Computed values

Compound; Space group; Case; Theory; Remark; Highest zone-center phonon frequency [cm⁻¹]
wurtzite-derived Mg2SbN3; Cmc21; -2.4% uniaxial strain along [001]; r2SCAN; without LO-TO splitting; 755
hexagonal LaAuSn; P63mc, No. 186; under biaxial strain of +2% in the (0001) plane, other dimensions fixed; PBEsol; without LO-TO splitting; 140
MgWRh2; P4/mmm; -; WC; without LO-TO splitting; 294
PdNiSn4; P4/mmm; at 6 GPa; HSEsol; without LO-TO splitting; 205
tetragonal MgCdZn2S4; P-42m, No. 111; -; SevenNet-0 (machine-learned potential); without LO-TO splitting; 315
monoclinic Sn2Pb2S2TeSe; Pm, No. 6; ε_[100] = +1.2%, uniaxial; r2SCAN+rVV10; without LO-TO splitting; 267
Zr2Ir3Cd2; R-3m; +1.2% uniaxial strain along [1-100]; r2SCAN; without LO-TO splitting; 200
CdCN2; R-3m; +0.75% uniaxial strain along [11-20]; r2SCAN; without LO-TO splitting; 2039
monoclinic Pb2CaMoO6; C2/m, No. 12; in the Ba2CaMoO6 lattice; HISS; without LO-TO splitting; 799
hexagonal ZrSiC2; P63mc, No. 186; -; r2SCAN; without LO-TO splitting; 844
B-Ta2O5; C2/c; -1.5% biaxial strain in the (001) plane; r2SCAN; without LO-TO splitting; 967
PbGe3Si; Imm2; +3% uniaxial strain along [010], other dimensions held; r2SCAN; without LO-TO splitting; 412